First-principles data

iron oxychloride (Pmmn) (evaluated at temperature T = 600 K) was studied in r2SCAN+U+rVV10, where its lattice thermal conductivity equals 4.4 W m-1 K-1, its lattice thermal conductivity κl in the absence of isotopic disorder equals 4.4 W m-1 K-1, its κ_lat (grain size 100 nm) equals 3.1 W m-1 K-1, its lattice thermal diffusivity αL equals 1.8 mm²/s, its isochoric volumetric heat capacity equals 2.40 MJ/(m³ K) and its heat-capacity-weighted anharmonic linewidth-to-frequency ratio in percent equals 5.5.
SmBi2O4I (P4/mmm) (at 300 K) was studied in r2SCAN, where its lattice thermal conductivity equals 5.6 W m-1 K-1, its lattice thermal conductivity κl in the absence of isotopic disorder equals 5.7 W m-1 K-1, its κ_lat (grain size 100 nm) equals 4.3 W m-1 K-1, its lattice thermal diffusivity αL equals 3.0 mm²/s, its isochoric volumetric heat capacity equals 1.90 MJ/(m³ K) and its heat-capacity-weighted anharmonic linewidth-to-frequency ratio in percent equals 3.1.
silver manganese vanadium oxide (AgMnV2O7) (C2) (evaluated at temperature T = 300 K) was studied in r2SCAN+U, where its lattice thermal conductivity equals 1.2 W m-1 K-1, its lattice thermal conductivity κl in the absence of isotopic disorder equals 1.2 W m-1 K-1, its κ_lat (grain size 100 nm) equals 1.2 W m-1 K-1, its lattice thermal diffusivity αL equals 0.50 mm²/s, its isochoric volumetric heat capacity equals 2.41 MJ/(m³ K) and its heat-capacity-weighted anharmonic linewidth-to-frequency ratio in percent equals 7.6.
gold monosulfide (C2/m) (evaluated at temperature T = 300 K) was studied in r2SCAN+rVV10, where its a-axis phonon thermal conductivity κph equals 1.8 W m-1 K-1, its κph ∥ b equals 24 W m-1 K-1 and its κL,c equals 2.1 W m-1 K-1.
Within r2SCAN, yttrium molybdenum nitride (YMoN3) (P21/m) (evaluated at temperature T = 300 K) is found to have a lattice thermal conductivity of 15 W m-1 K-1, a lattice thermal conductivity κl in the absence of isotopic disorder of 15 W m-1 K-1, a κ_lat (grain size 100 nm) of 8.3 W m-1 K-1, a lattice thermal diffusivity αL of 7.4 mm²/s, an isochoric volumetric heat capacity of 1.98 MJ/(m³ K) and a heat-capacity-weighted anharmonic linewidth-to-frequency ratio in percent of 1.3.
Within r2SCAN+U+rVV10, iron(II) iodide (C2/m) (evaluated at temperature T = 300 K) is found to have a lattice thermal conductivity of 1.8 W m-1 K-1, a lattice thermal conductivity κl in the absence of isotopic disorder of 1.8 W m-1 K-1, a κ_lat (grain size 100 nm) of 1.5 W m-1 K-1, a lattice thermal diffusivity αL of 1.4 mm²/s, an isochoric volumetric heat capacity of 1.25 MJ/(m³ K) and a heat-capacity-weighted anharmonic linewidth-to-frequency ratio in percent of 4.1.
Na2Ca3Br8 (C2/m) (at 300 K) was studied in r2SCAN+rVV10, where its lattice thermal conductivity equals 0.68 W m-1 K-1, its lattice thermal conductivity κl in the absence of isotopic disorder equals 0.68 W m-1 K-1, its κ_lat (grain size 100 nm) equals 0.59 W m-1 K-1, its lattice thermal diffusivity αL equals 0.53 mm²/s, its isochoric volumetric heat capacity equals 1.28 MJ/(m³ K) and its heat-capacity-weighted anharmonic linewidth-to-frequency ratio in percent equals 5.0.
bismuth gallium aluminum selenide (BiGa2AlSe6) (C2/c) (evaluated at temperature T = 300 K) was studied in r2SCAN+rVV10, where its lattice thermal conductivity equals 0.95 W m-1 K-1, its lattice thermal conductivity κl in the absence of isotopic disorder equals 0.96 W m-1 K-1, its κ_lat (grain size 100 nm) equals 0.75 W m-1 K-1, its lattice thermal diffusivity αL equals 0.69 mm²/s, its isochoric volumetric heat capacity equals 1.37 MJ/(m³ K) and its heat-capacity-weighted anharmonic linewidth-to-frequency ratio in percent equals 2.0.